{"compound": "triclinic Al3Ga2NP4", "space_group": "P1", "method": "PBE0", "remark": "doubtful: it includes the strain energy of another functional's geometry", "ΔH_mix relative to Al5NP4 (I-4) and Ga5NP4 (I-4) [meV per atom]": -21.09}